Ca3Ni2P3 (Cmcm, No. 63)
functional: r²SCAN
plasma frequency: 2.25 eV
rms Fermi velocity: 3.50 ×10⁵ m/s
resistivity times mean free path: 37.0 ×10⁻¹⁶ Ω m²
lowest plasma frequency: 1.02 eV
highest plasma frequency: 3.52 eV
resistivity times mean free path along best axis: 16.9 ×10⁻¹⁶ Ω m²